First-principles data

HSE06 predicts that a Co interstitial in fluorite CaF2 (remark: a lower state may be missing; less sure for a partly filled d or f shell; the host's gap may be too narrow; this method missed its lab check) has an ε(2+/+) − Ev of 5.38 eV, an Ec − ε(2+/+) of 4.07 eV, an ε(-/3-) − Ev of 8.77 eV and an Ec − ε(-/3-) of 0.67 eV.